First-principles data

We ran hybrid DFT (HSE06) on Nb₃Mo₂ in I4/mmm and found that its DOS near E_F (about ±0.4 eV) is 0.683 states/eV per atom.
When a neutral vanadium vacancy (Vac_V) (site 2 of 2) in V₄AuCuC₂ in P6̄m2 (32-atom host supercell) is calculated with r2SCAN+SOC, the DOS near E_F (about ±0.4 eV) is 0.703 states/eV per atom.
When the (001) surface of In2Se in Cmcm (12.0 Å film) is calculated with DFT (LDA), the DOS near E_F (about ±0.2 eV) is 0.225 states/eV per atom.
When Mn substituting for Ru in Ta2CrRu in Fm-3m (1 in 8) is calculated with DFT-PBEsol, the DOS near E_F (about ±0.4 eV) is 0.431 states/eV per atom.